r2SCAN run on low-density amorphous InGaZnO₄ (5.53 g/cm³), O atom (bonded to 2 In, 1 Ga and 1 Zn; 3.31 Å from the defect) at an O vacancy (charge +2; the missing O was bonded to 1 In, 1 Ga and 2 Zn; nearest metals Ga at 2.4 Å, In at 2.5 Å, Zn at 2.5 Å, Zn at 2.8 Å and Ga at 3.2 Å) (remark: such values missed their lab check; a learned potential made the glass) finished: ¹⁷O NMR quadrupolar coupling parameter C_Q = 2.87 MHz, EFG tensor asymmetry = 0.76